Calculated properties

According to PBEsol+DMFT, Mn₂Co₃Au₃ [Pmmm] has a largest lasting moment of a d shell in the paramagnet of 3.673 μB and a largest instantaneous moment of a d shell of 3.800 μB.